At the RPBE on rescaled rev-vdW-DF2 geometries level, the Zn_Pd defect 1.9 Å below the Pd(100) surface (remark: the same calculation in rev-vdW-DF2 missed its lab check on pure metals) shows a formation energy of substitutional Zn on the Pd site (referenced to the elemental solids) of -1.52 eV and a seg. energy (ref. like site at depth 3.9 Å, negative favors this site) of -0.05 eV.
At the RPBE on rescaled rev-vdW-DF2 geometries level, substitutional Cl at the Mo site 2.4 Å below the Si-terminated (10$\bar{1}$1) surface of hexagonal MoSi$_{2}$ (Cl displaced from the lattice site after relaxation) (remark: the same calculation in rev-vdW-DF2 missed its lab check on pure metals; metastable, as a structure with a displaced host atom lies over 1 eV lower) shows a substitution energy of Cl for Mo (Cl referenced to gas-phase HCl minus ½ H$_{2}$, Mo to solid Mo) of 6.08 eV.